First-principles data

Ba4PdCuZn2 (space group P-6m2, #187), (11-20) slab, 4.5 Å film | DFT (PBEsol) | γ_surf: 0.52 J m-2
Co4Pt5Ni (space group P4/mmm, #123), (110) slab, 3.8 Å film | hybrid DFT (HSE06) (remark: doubtful: it includes the strain energy of another functional's geometry) | γ_surf: 1.91 J m-2
Ga5AlP4As2 (space group Cm), (010) surface, 17.5 Å film | optB88-vdW (remark: doubtful: it includes the strain energy of another functional's geometry) | γ_surf: 0.83 J m-2
ScAu5 (space group C2/m, #12), (010) slab, 6.1 Å film | hybrid DFT (HSE06) (remark: doubtful: it includes the strain energy of another functional's geometry) | γ_surf: 1.15 J m-2
BaIn4Sb2 (space group C2/m, #12), (010) slab, 10.2 Å film | DFT (r2SCAN) (remark: doubtful: it includes the strain energy of another functional's geometry) | γ_surf: 0.34 J m-2
Ag4Zn2Ga5 (space group C2/m), (001) surface, 18.9 Å film | DFT (PBEsol) | γ_surf: 1.02 J m-2
LaRhGe (space group I41md, #109), (110) slab, 4.6 Å film | DFT (PBEsol) | γ_surf: 1.12 J m-2
Nb4VIr5 (space group P4/mmm, #123), (101) slab, 11.2 Å film | DFT (r2SCAN) | γ_surf: 2.88 J m-2
Fe2Pd8Au (space group C2/m, #12), (110) slab, 11.2 Å film | MACE-MPA-0 (machine-learned potential) | γ_surf: 1.64 J m-2
Pt3Pd2Zn4 (space group P-3m1, #164), (11-20) slab, 6.4 Å film | hybrid DFT (HSE06) (remark: doubtful: it includes the strain energy of another functional's geometry) | γ_surf: 1.38 J m-2
V3Mo2Ru (space group P4/mmm), (110) surface, 8.5 Å film | MACE-MPA-0 (machine-learned potential) | γ_surf: 2.62 J m-2
beta-lead dioxide (space group P42/mnm, #136), (110) slab, 3.5 Å film | DFT (r2SCAN) | γ_surf: 1.16 J m-2